ZnSiS3 [R-3]
functional: PET-OMat-S+D3(BJ) (machine-learned potential)
remark: without LO-TO splitting
highest Γ-point phonon frequency: 473 cm⁻¹

RaBaSe2 [R-3m]
functional: r²SCAN
remark: without LO-TO splitting
highest Γ-point phonon frequency: 134 cm⁻¹